[DFT-PBEsol] AgIrRu2 (space group Pmm2, No. 25), under biaxial strain of +1% in the (001) plane, other dimensions fixed: density of states within about 0.4 eV of the Fermi level = 1.149 states/eV per atom, energy relative to the unstrained cell = 5.126 meV/atom, mean in-plane stress, positive in tension = 5.781 GPa
[HSE06@PBE] As2S3, sheet, +1% uniaxial strain in its plane, at right angles to a shortest lattice vector: electron affinity = 3.04 eV